Simulation summary

Compound	Symmetry	Method	Remark	Result	observed
AlLuO₃ perovskite	-	DFT-r2SCAN	-	lattice contribution to the thermal conductivity along a at 300 K (Boltzmann transport, r2SCAN functional) 10.28 W/m·K; κL along b at 300 K (r2SCAN, phonon BTE) 11.47 W/m·K; κph ∥ c (300 K, BTE, r2SCAN) 11.41 W/m·K; r2SCAN BTE mean free path Λ50 at 50% thermal conductivity accumulation at 300 K 85.8 nm; directionally averaged lattice thermal conductivity κl at 300 K for a monoisotopic composition (Peierls–Boltzmann equation, r2SCAN) 11.09 W/m·K; four-phonon contribution to the total scattering rate of heat-carrying phonons at 300 K (BTE, r2SCAN) 6.3 %	thermal conductivity = 11 W/(m K) (perovskite, single crystal, 298 K, undoped, approximate average of literature data)
MgHgS2	P-4m2	r²SCAN+rVV10	-	lattice contribution to the thermal conductivity along a at 300 K (Boltzmann transport, r2SCAN functional) 2.77 W/m·K; κL along b at 300 K (r2SCAN, phonon BTE) 2.77 W/m·K; κph ∥ c (300 K, BTE, r2SCAN) 1.18 W/m·K; r2SCAN BTE mean free path Λ50 at 50% thermal conductivity accumulation at 300 K 8.2 nm; directionally averaged lattice thermal conductivity κl at 300 K for a monoisotopic composition (Peierls–Boltzmann equation, r2SCAN) 2.27 W/m·K; four-phonon contribution to the total scattering rate of heat-carrying phonons at 300 K (BTE, r2SCAN) 33.1 %	-
Cu2BeSiTe4	I-42m	DFT-r2SCAN	-	lattice contribution to the thermal conductivity along a at 300 K (Boltzmann transport, r2SCAN functional) 14.42 W/m·K; κL along b at 300 K (r2SCAN, phonon BTE) 14.42 W/m·K; κph ∥ c (300 K, BTE, r2SCAN) 11.19 W/m·K; r2SCAN BTE mean free path Λ50 at 50% thermal conductivity accumulation at 300 K 155.5 nm; directionally averaged lattice thermal conductivity κl at 300 K for a monoisotopic composition (Peierls–Boltzmann equation, r2SCAN) 13.83 W/m·K; four-phonon contribution to the total scattering rate of heat-carrying phonons at 300 K (BTE, r2SCAN) 13.6 %	-
orthorhombic Ru₂ThP₂	Pnma, no. 62	DFT-r2SCAN	-	lattice contribution to the thermal conductivity along a at 300 K (Boltzmann transport, r2SCAN functional) 8.32 W/m·K; κL along b at 300 K (r2SCAN, phonon BTE) 10.95 W/m·K; κph ∥ c (300 K, BTE, r2SCAN) 7.30 W/m·K; r2SCAN BTE mean free path Λ50 at 50% thermal conductivity accumulation at 300 K 83.6 nm; directionally averaged lattice thermal conductivity κl at 300 K for a monoisotopic composition (Peierls–Boltzmann equation, r2SCAN) 8.97 W/m·K; four-phonon contribution to the total scattering rate of heat-carrying phonons at 300 K (BTE, r2SCAN) 1.9 %	-
Ca2Hf3O8	C2/m	DFT-r2SCAN	-	lattice contribution to the thermal conductivity along a at 300 K (Boltzmann transport, r2SCAN functional) 5.64 W/m·K; κL along b at 300 K (r2SCAN, phonon BTE) 7.20 W/m·K; κph ∥ c (300 K, BTE, r2SCAN) 9.02 W/m·K; r2SCAN BTE mean free path Λ50 at 50% thermal conductivity accumulation at 300 K 60.3 nm; directionally averaged lattice thermal conductivity κl at 300 K for a monoisotopic composition (Peierls–Boltzmann equation, r2SCAN) 7.18 W/m·K; four-phonon contribution to the total scattering rate of heat-carrying phonons at 300 K (BTE, r2SCAN) 3.8 %	-
orthorhombic perovskite CrScO₃	-	DFT-r2SCAN	without scattering by spins	lattice contribution to the thermal conductivity along a at 300 K (Boltzmann transport, r2SCAN functional) 7.12 W/m·K; κL along b at 300 K (r2SCAN, phonon BTE) 6.11 W/m·K; κph ∥ c (300 K, BTE, r2SCAN) 5.38 W/m·K; directionally averaged lattice thermal conductivity κl at 300 K for a monoisotopic composition (Peierls–Boltzmann equation, r2SCAN) 6.24 W/m·K; phonon thermal conductivity κph in the direction where it is highest, from the Boltzmann equation with r2SCAN at 300 K 7.12 W/m·K	-
monoclinic AsSe₂	C2, no. 5	r²SCAN+rVV10	-	lattice contribution to the thermal conductivity along a at 300 K (Boltzmann transport, r2SCAN functional) 1.45 W/m·K; κL along b at 300 K (r2SCAN, phonon BTE) 1.28 W/m·K; κph ∥ c (300 K, BTE, r2SCAN) 0.66 W/m·K; r2SCAN BTE mean free path Λ50 at 50% thermal conductivity accumulation at 300 K 9.9 nm; directionally averaged lattice thermal conductivity κl at 300 K for a monoisotopic composition (Peierls–Boltzmann equation, r2SCAN) 1.02 W/m·K; four-phonon contribution to the total scattering rate of heat-carrying phonons at 300 K (BTE, r2SCAN) 16.9 %	-
Ca4PdO6	R-3c	DFT-r2SCAN	-	lattice contribution to the thermal conductivity along a at 300 K (Boltzmann transport, r2SCAN functional) 3.45 W/m·K; κL along b at 300 K (r2SCAN, phonon BTE) 3.45 W/m·K; κph ∥ c (300 K, BTE, r2SCAN) 5.44 W/m·K; r2SCAN BTE mean free path Λ50 at 50% thermal conductivity accumulation at 300 K 14.3 nm; directionally averaged lattice thermal conductivity κl at 300 K for a monoisotopic composition (Peierls–Boltzmann equation, r2SCAN) 4.13 W/m·K; four-phonon contribution to the total scattering rate of heat-carrying phonons at 300 K (BTE, r2SCAN) 9.5 %	-